Computed values

r2SCAN with HSE06 band edges run on Aurivillius-phase calcium bismuth tantalate (space group Cmc2₁, orthorhombic) finished: p-type pinning level above the valence band edge = 1.38 eV, n-type doping limit (E_CBM − E_F) = 1.07 eV
r2SCAN with HSE06 band edges run on Zn₂GaPN₄ (space group I4̄, tetragonal) finished: p-type pinning level above the valence band edge = 1.94 eV, n-type doping limit (E_CBM − E_F) = 1.02 eV
r2SCAN+rVV10 with HSE06 band edges run on C₁₀H₁₄Cl₂N₄O₇P₂ (space group C2/c, monoclinic) finished: p-type pinning level above the valence band edge = 1.28 eV
r2SCAN with HSE06 band edges run on Y3CuO6 (space group P-1) (remark: only lower bounds) finished: p-type pinning level above the valence band edge = 0.53 eV, n-type doping limit (E_CBM − E_F) = -0.10 eV
r2SCAN with HSE06 band edges run on rhombohedral boron carbide (space group R3̄m, rhombohedral) (remark: Its two limits cross in one growth, so at every Fermi level some native defect's formation energy is below zero, and by these energies the crystal would disorder or decompose in that growth) finished: p-type pinning level above the valence band edge = 0.46 eV, n-type doping limit (E_CBM − E_F) = 2.40 eV
r2SCAN with HSE06 band edges run on Zr₂N₂Se (space group P6₃/mmc, hexagonal) finished: p-type pinning level above the valence band edge = -0.04 eV, n-type doping limit (E_CBM − E_F) = -1.42 eV
r2SCAN+rVV10 with HSE06 band edges run on Sr₃AlSb₃ (space group Cmce, orthorhombic) finished: p-type pinning level above the valence band edge = -0.33 eV, n-type doping limit (E_CBM − E_F) = -0.12 eV
r2SCAN with HSE06 band edges run on barium tungstate-II (remark: only lower bounds) finished: p-type pinning level above the valence band edge = 1.56 eV, n-type doping limit (E_CBM − E_F) = 0.46 eV
r2SCAN+rVV10 with HSE06 band edges run on α-germanium monotelluride (space group R3m, rhombohedral) finished: p-type pinning level above the valence band edge = -0.44 eV, n-type doping limit (E_CBM − E_F) = 0.66 eV